First-principles data

Sr₂SiO₄ (I4/mmm) by DFT-PBEsol -> elastic constant C13 88.65 GPa, elastic constant C33 252.1 GPa, elastic constant C44 74.68 GPa, Poisson's ratio (Hill average) 0.248, longitudinal speed of sound in a polycrystal 6.871 km/s, transverse speed of sound in a polycrystal 3.979 km/s